{"formula": "polar orthorhombic (Pca21) HfO2 with Ba on 3.12% of the cation sites and compensating vacancies on 1.56% of the O sites", "case": "(111) film at -2% biaxial strain, one quasi-random Hf31BaO63 cell, single domain, axis 1 the long one and 3 along the polarization as counted from fluorite", "xc": "r2SCAN+rVV10", "clamped-ion contribution to the piezoelectric constant e33 [C/m2]": 0.57, "e33, ionic part [C/m2]": -2.50, "clamped-ion elastic modulus C33 [GPa]": 460}
{"formula": "(Ca, Ti)-codoped w-AlN with Ca on 16.7% and Ti on 16.7% of cation sites", "case": "zero pressure, one Al32Ca8Ti8N48 SQS, single-domain state", "xc": "r2SCAN+rVV10", "clamped-ion contribution to the piezoelectric constant e33 [C/m2]": -0.59, "e33, ionic part [C/m2]": 2.08, "clamped-ion elastic modulus C33 [GPa]": 376}